DFT results

Within PBE, RuLaKO4 (I4mm, tetragonal) (under +3% of biaxial strain in the (001) plane) is found to have an average DOS within approximately ±0.4 eV of the Fermi level of 0.680 states/eV per atom.

A sheet of GaAlTeSe was studied in PBEsol+D3(BJ) (remark: doubtful), where its CBM depth below vacuum equals 3.5 eV.

Pb2AlTaO6 (P4/mmm) was studied in PBE, where its lattice parameter a equals 3.986 angstrom and its c-axis lattice parameter equals 7.907 angstrom.

The point defect Al_B in a sheet of BAs (1 in 16) was studied in PBE, where its ΔE_sub equals 0.1 eV.

The point defect V_Nb× in NbSF2 (P4/mmm, tetragonal) (32-atom cell) was studied in PBE, where its average DOS within approximately ±0.4 eV of the Fermi level equals 0.272 states/eV per atom.

A sheet of GeS2 (P42/nmc) (4 layers) was studied in PET-MAD-S 1.6+D3(BJ) (machine-learned potential), where its cleaving energy equals 0.3 J/m2.

Within PBEsol, O substituting for N (site 4 of 8) in Hf5Zr2NbN8 (Pm) (6.25% O) is found to have a lattice parameter a of 6.374 angstrom, a lattice constant b of 3.175 angstrom, a c-axis lattice parameter of 9.528 angstrom, a mean dopant–neighbour distance over the 6 closest atoms of 2.326 angstrom and a ΔV_atom/V_atom of 0.064 %.

Within HSE06, the (010) surface of Ge2Sb2Te5 (Cm) (12.2 Å film) is found to have an ionization potential (IP) of 4.8 eV.

Ge9Sn (R3m, rhombohedral) was studied in PBEsol, where its average DOS within approximately ±0.4 eV of the Fermi level equals 0.062 states/eV per atom.

Within HSE06, the YLaO3 (001) surface (C2/m, monoclinic) (17.2 Å film) is found to have an ionization potential (IP) of 5.8 eV.

Within PBE, the AlInCu2O4 (11-20) surface (P-3m1, trigonal) (7.8 Å film) is found to have a mean nearest-neighbour distance of 1.894 angstrom, a film thickness (nucleus to nucleus) of 6.752 angstrom and a minimum nearest-neighbour distance of 1.800 angstrom.

Within PBE0@PBE, the (11-20) surface of wurtzite AlAs (P63mc) (16.0 Å film) is found to have an ionization potential (IP) of 6.1 eV. Experiment gives AlAs (F-43m) an ionisation energy of 6 eV.

CoMnSb4 (P2/m, monoclinic) was studied in PBEsol, where its lattice parameter a equals 5.688 angstrom, its lattice constant b equals 3.293 angstrom, its c-axis lattice parameter equals 6.469 angstrom, its density ρ equals 8.234 g/cm³, its mean nearest-neighbour distance equals 2.536 angstrom and its conventional unit cell angle β equals 90.05 degrees.

Within PBE, the rock-salt LiCl (001) surface (12.8 Å film) is found to have a calculated bandgap of 5.9 eV. Measurements on bulk LiCl (NaCl structure, Fm-3m) find a band gap of 9.4 eV.

Mo2WNbSe8 (P-6m2, hexagonal) was studied in r2SCAN+D3(BJ), where its average DOS within approximately ±0.4 eV of the Fermi level equals 0.223 states/eV per atom.

The point defect O_i× in B3 ZrC (32-atom cell) was studied in LDA, where its calculated largest eigenvalue gap in the neighborhood of the Fermi level equals 0.441 eV and its calculated HOMO-LUMO energy gap ΔE_HL equals 0.000 eV.

Within optB88-vdW, a sheet of PdSeO3 (P21/m, monoclinic) (2 layers) is found to have an ionization potential (IP) of 5.3 eV.

Within SCAN, fcc Cu is found to have an average DOS within approximately ±0.2 eV of the Fermi level of 0.278 states/eV per atom and a Fermi velocity averaged over the Fermi surface of 11.54 10⁵ m/s.

Within MACE-MPA-0 (machine-learned potential), Tl3AsSe2S (Cm, monoclinic) is found to have an atomic volume of 31 Å³/atom.

Neutral antisite As on the Br sublattice (site 1 of 2) in As1 Br1 Cr1 (R3m) (24-atom supercell, elemental reference states) was studied in WC (remark: doubtful: it includes the strain energy of another functional's geometry), where its E_f equals 1.7 eV.

Al5Cu3Ni2 (P4/mmm, tetragonal) was studied in PBE, where its average DOS within approximately ±0.2 eV of the Fermi level equals 0.225 states/eV per atom, its G_H equals 56.43 GPa, its VRH-averaged elastic modulus E equals 148.7 GPa, its stiffness matrix element C11 equals 170.0 GPa, its stiffness matrix element C12 equals 117.8 GPa and its stiffness matrix element C13 equals 121.5 GPa.

A sheet of WSSe (R3m, rhombohedral) (2 layers) was studied in PBE+D3(BJ) (remark: doubtful), where its CBM depth below vacuum equals 4.6 eV.

Within PBEsol, Al3CuAg (P3m1, trigonal) is found to have an average DOS within approximately ±0.2 eV of the Fermi level of 0.301 states/eV per atom.

Within WC, the HgMgSe2 (11-20) surface (P3m1, trigonal) (8.5 Å film) is found to have a specific surface energy of 0.3 J/m2.